Ca8Hf3GeO16 (P21/m)
functional: HSEsol
E_form: -3.2 eV atom⁻¹

Ti4Os5Si (P4/mmm)
functional: GGA-PBEsol
net magnetic moment μ: 0.0 μB per atom

Sr3PbSe4 (Pm-3m)
functional: r²SCAN+rVV10
shear modulus of elasticity: 29 GPa
Young's modulus: 73 GPa

RuSbAs (Pmn21)
functional: r²SCAN+rVV10
shear modulus of elasticity: 102 GPa
Young's modulus: 249 GPa